DFT results

1. wurtzite silicon carbide, P_Si center, 4.17% P-doped: PBE (remark: doubtful) total magnetization of the cell 0.406 Bohr magnetons, maximum spin magnetic moment on a single atom 0.005 Bohr magnetons
2. Sc2In2GaN5 in Cm, C_N center (site 4 of 5), 1 out of 15: r2SCAN+D3(BJ) total magnetization of the cell 1 Bohr magnetons, maximum spin magnetic moment on a single atom 0.365 Bohr magnetons
3. Bi2TiMoO8 in C2, V_Bi (q = 0) center (site 2 of 2), periodic cell with 24 atoms: PBE (remark: doubtful) total magnetization of the cell 0.405 Bohr magnetons, maximum spin magnetic moment on a single atom 0.048 Bohr magnetons
4. M-type LuTaO4 in C2/c, Sr substituting for Lu, 1 in 4: PBE (remark: doubtful) total magnetization of the cell 0.899 Bohr magnetons, maximum spin magnetic moment on a single atom 0.073 Bohr magnetons
5. GaP (gallium phosphide) in P3m1, Ru_Ga center, 1 out of 18: LDA (remark: doubtful) total magnetization of the cell 0.243 Bohr magnetons, maximum spin magnetic moment on a single atom 0.090 Bohr magnetons
6. SnSi5 in P3m1, V_Sn (q = 0) center, periodic cell with 24 atoms: PBEsol (remark: doubtful) total magnetization of the cell 0.294 Bohr magnetons, maximum spin magnetic moment on a single atom 0.024 Bohr magnetons
7. ordered Sc0.5Al0.5N in P3m1, Si_Al center, 16.7% Si-doped: PBE (remark: doubtful: the moment doesn't fit the electron count, so bands are partly filled on this k-mesh) total magnetization of the cell 0.614 Bohr magnetons, maximum spin magnetic moment on a single atom 0.074 Bohr magnetons
8. MoSeS in P-3m1, Bi substituting for Mo (next to 6 S), 8.33% Bi: LDA (remark: doubtful) total magnetization of the cell 0.492 Bohr magnetons, maximum spin magnetic moment on a single atom 0.149 Bohr magnetons